Calculated properties

compound  symmetry  system  method  density of states N(E) averaged over approximately EF ± 0.2 eV [states/eV per atom]
YNi4P2  P4_2/mnm  (0 0 1) slab, film 5.3 angstroms in thickness  MVS  0.904
IrNiCu2  P4mm  (1 1 0) slab, film 5.5 angstroms in thickness  DFT (LDA)  1.271
BaRhPd2Ga4  R-3m  -  DFT-r2SCAN  0.441
Ru3Co  P63/mmc  -  mBEEF  0.891